{"formula": "PbSnSTe", "sg": "C2/m", "case": "uniaxial [010] strain of +1%, laterally clamped", "xc": "PET-MAD-S 1.6 (machine-learned potential)", "ΔE vs. the undeformed cell [meV atom⁻¹]": 0.663, "tension-positive uniaxial stress [GPa]": 0.726}
{"formula": "FePtCo₆ intermetallic", "sg": "P4/mmm", "case": "under +3.6% shear between [001] and [100]", "xc": "MACE-MPA-0 (machine-learned potential)", "ΔE vs. the undeformed cell [meV atom⁻¹]": 5.946, "stress in shear [GPa]": 4.501}
{"formula": "barium silicide", "sg": "P6/mmm", "case": "under uniaxial strain of +0.5% in the [11̄00] direction", "xc": "MACE-MPA-0 (machine-learned potential)", "ΔE vs. the undeformed cell [meV atom⁻¹]": 0.073, "tension-positive uniaxial stress [GPa]": 0.187}
{"formula": "CuZn₂ScSe₄ (copper zinc scandium selenide)", "sg": "I4̄2m", "case": "-3% (001) biaxial strain", "xc": "GGA-PBE", "ΔE vs. the undeformed cell [meV atom⁻¹]": 8.353}